* B substituting for Si at the coincidence interface of Si-terminated NiSi2(111) with Ta-terminated WC-type TaN(0001), one solute atom per 0.88 nm², matched at 7:12 surface cells, rotated by 10.9°, TaN strained by -1% and -1%: DFT-r2SCAN (remark: not checked against measurements; an idealized interface, with no sites tried inside the TaN; the host has moments that may be an artifact; the conductor would break within itself first) free surface segregation energy, bulk NiSi2 substitutional site → NiSi2 fracture surface (negative when surface-bound) -0.25 eV